Calculated properties

Within harmonic transition-state theory on rev-vdW-DF2, the decomposition step of surface-bound cyclic CH2CH2CH2CH2CHCH to cyclic CH2CH2CH2CHCHCH plus adsorbed H on Ir(111) (remark: this method missed its lab check on barriers) is found to have a log10 of the forward rate constant in s⁻¹ (200 °C) of 10.3, a log10 of the forward rate constant in s⁻¹ (300 °C) of 10.9, a log10 of the forward rate constant in s⁻¹ (400 °C) of 11.3, a log10 of the backward rate constant in s⁻¹ (300 °C, per site at unit coverages) of 4.8 and a log10 of the reaction probability per collision from the gas (300 °C) of 0.0.
the rupture of the Ga–O linkage of Ga(OH)2(H2O)–OSi(OH)3 (a molecular model of gallium silicate) on reaction with HCl in water (3 further explicit waters, etchant at 1 mol/L, its parts already together, a path on which the metal first binds the new group) was studied in ωB97M-V/SMD//B3LYP-D4 (remark: this method missed its lab check; includes the metal's uptake of water; the metal may hold too few waters; forms with a further bridge, which can be much lower, were left out), where its Gibbs energy of the reactant complex relative to the separated reactants (25 °C) equals -29.5 kJ/mol, its Gibbs energy of the first transition state relative to the separated reactants (Ga-Cl forms, 25 °C) equals -25.7 kJ/mol, its Gibbs energy of the first intermediate relative to the separated reactants (with the bond whole and a new group other than water on the metal, 25 °C) equals -50.5 kJ/mol, its Gibbs energy of the second intermediate relative to the separated reactants (with the bond whole and a new group other than water on the metal, 25 °C) equals -25.7 kJ/mol, its Gibbs energy of the third transition state relative to the separated reactants (Ga-O breaks, 25 °C) equals -20.3 kJ/mol and its Gibbs energy of the product complex relative to the separated reactants (25 °C) equals -39.8 kJ/mol.
The reaction Al(CH3)3(g) + H* → Al(CH3)2* + CH4(g) (exchange with a surface group; the molecule's C atom bonds to the surface group's H atom, and the rest of the molecule stays on the surface) at a surface N atom on AlN(000-1) surface with hydrogen adatoms (H on three top atoms in four, 1.00 nm² cell) was studied in transition-state theory on rev-vdW-DF2//r2SCAN+rVV10 (remark: not checked against measurements), where its log10 of the rate of crossing the barrier in s⁻¹ (from the gas at 1 Torr, per free site, 1100 °C) equals 2.1, its log10 of the rate of crossing the barrier in s⁻¹ (from the gas at 1 Torr, per free site, 1350 °C) equals 1.8, its log10 of the rate of crossing the barrier in s⁻¹ (from the gas at 1 Torr, per free site, 1600 °C) equals 1.5, its log10 of the rate constant of crossing the barrier in s⁻¹ (from the adsorbed state, 1100 °C) equals 9.2, its log10 of the rate constant of crossing the barrier in s⁻¹ (from the adsorbed state, 1350 °C) equals 9.9 and its log10 of the rate constant of crossing the barrier in s⁻¹ (from the adsorbed state, 1600 °C) equals 10.4.
Within r2SCAN-D4//ωB97X-D3(BJ), the gas-phase dissociative electron attachment e⁻ + TiCl3(OCH2CF3) → TiCl3⁻ + OCH2CF3 (remark: not checked against measurements) is found to have a thermochemical threshold energy at 0 K of 2.29 eV.
Within PBEsol on HSE06 geometries, the aluminum–nickel complex (Al_{Si}–Ni_{i}) in elemental silicon (charge 0, spin 1/2, about Cs symmetry, nucleus: Ni with 5 Si at 2.31 to 2.38 Å and 1 Al at 2.36 Å, part of the defect and with the most spin) (remark: transition-metal guests' couplings missed their lab check; the orbital term is left out, and may be large) is found to have an axial ⁶¹Ni hyperfine coupling b (A∥ = a + 2b) of 15.5 MHz.
The reaction Si-N + HF → Si-F + H-N of one molecule with one Si-N bond in a-SiCN:H with 21 at.% H (modeled as Si46N32C26H28) (at one 1.73 Å bond picked as typical, with the attacked Si bonded to 2 N and 2 C, and the leaving N to 3 Si at angles of 121° and 122° to the bond, in the product) was studied in r2SCAN+rVV10 (remark: the glass is a bond-switching model; the attacked bond doesn't fully break), where its distance from the attacked Si to the leaving N equals 1.85 Å, its distance from the attacked Si to the molecule's F equals 1.76 Å, its distance from the molecule's F to the transferred H equals 2.25 Å and its distance from the leaving N to the transferred H equals 1.03 Å.
Within PBEsol at r2SCAN's lattice, Ti on Hf's site next to interstitial O in monoclinic HfO2 in P21/c (charge 0, at a 3-fold site of O, C1 symmetry) is found to have a bond length O-O (at the defect) of 1.474 Å.
The reaction [C6H4N3]* + MoCl5 → Cl* + [C6H4N3]MoCl4* at a full inhibitor layer of benzotriazole (bound by benzotriazole → C6H4N3* + ½ H2; 5.0 per nm²) on bare TiN(100) (1.78 nm² cell, gas at 10 Pa) was studied in transition-state theory on rev-vdW-DF2//r2SCAN+rVV10 (remark: not checked against measurements; a structure isn't fully relaxed; from a constrained structure, not a true saddle; its electronic state is in doubt; the adsorbed precursor is ionized, so this holds only at about one per cell; with estimated vibrations), where its log10 of the rate constant of the reaction from the adsorbed state in s⁻¹ (400 °C) equals -38.5.
Within HSE06 on r2SCAN geometries, an O atom (bonded to 1 In, 2 Ga and 1 Zn; 3.69 Å from the defect) at an O vacancy (charge 0; the missing O was bonded to 1 Ga and 2 Zn; nearest metals Zn at 1.4 Å, Zn at 1.6 Å, Ga at 1.6 Å, Zn at 3.5 Å and Ga at 3.6 Å) in a-InGaZnO4 (low density, 5.24 g/cc) (remark: such values missed their lab check; a learned potential made the glass) is found to have a quadrupole coupling C_Q of ¹⁷O of 4.02 MHz.
Within rev-vdW-DF2//r2SCAN+rVV10, the reaction CH3* + H* → CH4(g) (recombinative desorption) at two top atoms that surface each other across a trough (Ga-CH3 and As-H) on otherwise bare GaAs(110) (1.35 nm² cell) (remark: not checked against measurements) is found to have a reaction energy (to the separated products) of -0.67 eV, a reaction energy (to the adsorbed products, before desorption) of -0.81 eV and a desorption energy of the gaseous product of 0.14 eV.
dissociative electron ionisation of an isolated CoFCl2 molecule giving neutral CoFCl, Cl⁺ and 2 outgoing electrons was studied in ωB97M-V//ωB97X-D3(BJ) (remark: not checked against measurements), where its thermochemical threshold energy at 0 K equals 14.81 eV.
Within RPBE//r2SCAN+rVV10, the reaction 1/2 Br2(g) → Br(surface) on initially bare Mo(110), after adsorbing 4.8 Br per nm² (0.84 nm² cell) (remark: r2SCAN+rVV10 missed its lab check) is found to have a mean reaction energy (from zero up to this coverage) of -2.31 eV and a mean reaction energy (from 3.6 per nm² up to this coverage) of -2.19 eV.